First-principles data

DFT-PBEsol gives Ti6Ga2C (space group P4/mmm, no. 123) a lowest optical phonon at the zone centre (negative if imaginary) of 139.0 cm⁻¹.

DFT-r2SCAN predicts that InAl3P2Sb2 (space group Cm, no. 8) (on the lattice of GaAl3P2Sb2) has a mean distance to the nearest neighbour of 2.429 Å and a mean distance from the In site to its 4 nearest neighbours of 2.632 Å.

DFT-PBEsol gives Co6ZnGaSn4 (space group P6/mmm, no. 191) a lowest optical phonon at the zone centre (negative if imaginary) of 47.92 cm⁻¹.

DFT-r2SCAN predicts that BaIrRhO6 (space group P312, no. 149) (+1% uniaxial strain along [0001]) has a lowest optical phonon at the zone centre (negative if imaginary) of 81.85 cm⁻¹.

MS0 predicts that GaAlPSb (space group Pmm2, no. 25) has an electron effective mass of 0.17 m_e.

SevenNet-0 (machine-learned potential) predicts that AgMgZnGaS4 (space group I-4, no. 82) has a formation energy of -0.80 eV/atom.

OFR2 predicts that SnGe2Si5 (space group Pmm2, no. 25) (-3.6% biaxial strain in the (100) plane) has a volume of 21.0 Å³/atom.

DFT-HSE06 predicts that Ba2Ag5BiSe2S4 (space group C2/m, no. 12) (remark: doubtful: it includes the strain energy of another functional's geometry) has an energy of mixing from Ba2Ag5BiS6 and Ba2Ag5BiSe6 in the C2/m structure of 2.082 meV/atom.

SevenNet-0 (machine-learned potential) predicts that KLaSe2 (space group P63/mmc, no. 194) has an elastic constant C44 of 14.26 GPa, a Poisson's ratio (Hill average) of 0.285, a longitudinal speed of sound in a polycrystal of 3.510 km/s, a transverse speed of sound in a polycrystal of 1.923 km/s and an elastic Debye temperature of 199.0 K.

DFT-PBEsol predicts that Hf2VMo2 (space group R-3m, no. 166) (remark: without LO-TO splitting) has a highest zone-center phonon of 218 cm-1.

SevenNet-l3i5 (machine-learned potential) predicts that Rb2NaZrOF5 (space group I4mm, no. 107) has a bulk modulus of 35 GPa.

DFT-r2SCAN predicts that Mn2FeSi3 (space group Cmmm, no. 65) has a density of states within about 0.4 eV of the Fermi level of 0.345 states/eV per atom, a spin polarisation near the Fermi level of -32.62 %, a highest zone-centre vibration of the computed cell of 451.3 cm⁻¹ and a largest spin moment on one atom of 2.149 μB.

HLE17 predicts that HgCd3S2Se2 (space group Pmm2) has a hole mass (harmonic mean over directions) of 0.365 m_e.

PET-OMAD-S (machine-learned potential) gives Pt2Mo-type VNi2 (+3% uniaxial strain along [001]) a lowest optical phonon at the zone centre (negative if imaginary) of 191.8 cm⁻¹.

TM gives TiTe2Se (space group P21/m, no. 11) a density of states within about 0.4 eV of the Fermi level of 0.291 states/eV per atom.

Measurements on Ti3Sn (P63/mmc) find a density of 6 g/cm³. DFT-r2SCAN gives Ti3Sn (space group Pm-3m, no. 221) a lattice constant a of 4.154 Å, a density of 6.075 g/cm³ and a mean distance to the nearest neighbour of 2.938 Å.

DFT-HSE06 gives La2CuAl (space group Pmm2) a density of states within about 0.2 eV of the Fermi level of 0.542 states/eV per atom and a mean Fermi velocity of 3.753 10⁵ m/s.

DFT-PBEsol gives SrAl2TiO6 (space group R-3, no. 148) a birefringence (extraordinary less ordinary index) of -0.212.

When CuCNS (β, R3m) is measured, the optical gap is 3.6 eV (p-type, absorption edge at 345 nm, diffuse reflectance). optPBE-vdW gives 3R beta-CuCNS (space group R3m, no. 160) (+2% uniaxial strain along [11-20], other dimensions held) a calculated band gap of 2.20 eV.

WC gives GaScIn2N4 (space group Cmmm, no. 65) a formation energy of -0.58 eV/atom.

DFT-HSE06 predicts that La2Au (space group Fm-3m) (remark: doubtful) has a mean Fermi velocity of 3.974 10⁵ m/s.

r2SCAN+D3(BJ) gives SrTeSO6 (space group R3) (remark: doubtful: the cell and its end members may not have kept one structure) an energy of mixing from SrS2O6 and SrTe2O6 in the R3 structure of 244.8 meV/atom.

PBEsol0 predicts that MoSbF6 (space group R-3, no. 148) (remark: doubtful: it relaxed to a cell whose proportions differ from the given one's by over 8%) has a lowest optical phonon at the zone centre (negative if imaginary) of 63.74 cm⁻¹.

BEEF-vdW gives Ag2CuSiSSe3 (space group Cm, no. 8) a formation energy of -0.24 eV/atom.